First-principles data

Compound  Symmetry  Functional  Result
HfTa5Mo6  Immm  DFT (r2SCAN)  real dielectric function ε_1(633 nm) -2.5; imaginary relative permittivity (2nk) at 633 nm 14
hexagonal Hf₃Sn₃Ti₂  P6₃/mcm  DFT (r2SCAN)  formation energy -0.48 eV atom⁻¹
orthorhombic Bi₂ScSr₂  Ibam  r²SCAN+rVV10  average atomic basin volume of strontium from Bader analysis 23.2 Å³; average atomic basin volume of scandium from Bader analysis 15.6 Å³; average atomic basin volume of bismuth from Bader analysis 59.6 Å³
rhombohedral IrO₆Sr₃  R-3  DFT (r2SCAN)  in-plane (ab) hole effective mass 5.4 m0; effective hole mass along the crystallographic c axis 5.3 m0
triclinic Ca₂N₂Se  P-1  DFT (r2SCAN)  K/μ 1.80; v_l 5.54 km/s; shear wave velocity 3.13 km/s; mean acoustic wave velocity 3.48 km/s; Debye temperature θ_D 392 K; κ_L,min 0.94 W m⁻¹ K⁻¹
YAu2In  P63/mmc  DFT (r2SCAN)  mean Bader charge on yttrium atoms 1.82 e; mean Bader charge on gold atoms -1.11 e; mean Bader charge on indium atoms 0.39 e
triclinic F₇O₅V₄  P1  hybrid DFT (HSE06)  largest magnitude of the magnetisation integrated over one V-centred atomic sphere 0.76 μB; largest magnitude of the magnetisation integrated over one O-centred atomic sphere 0.13 μB
SrUO4  Pbcm  DFT (r2SCAN)  mean Bader charge on strontium atoms 1.67 e; mean Bader charge on uranium atoms 2.99 e; mean Bader charge on oxygen atoms -1.17 e
tetragonal CoFeIr₂  I4/mmm  DFT (r2SCAN)  net magnetization 0.00 μB/atom
La2Sn3  P-1  DFT (r2SCAN)  density of states at the Fermi level with spin-orbit coupling 0.43 per eV per atom
triclinic Li₃Mn₂O₅  P-1  r²SCAN+U  shortest Mn–O distance 1.90 Å; shortest Li–O distance 2.01 Å
MgInF3  Pm-3m  DFT (r2SCAN)  slope of E_g versus pressure -26.8 meV/GPa; computed V(dE_g/dV) 2.10 eV; computed slope of the minimum direct gap vs. ln(V/V_0) 1.48 eV; modulus of hydrostatic compression 78.3 GPa